DFT results

Compound  Space group  System  Method  Ionization potential (IP) [eV]
AgGaOS  P21/c  (001) surface, 14.6 Å film  DFT (PBEsol)  6.08
2H-WTe2  P63/mmc  sheet, 1 layer  rev-vdW-DF2  4.91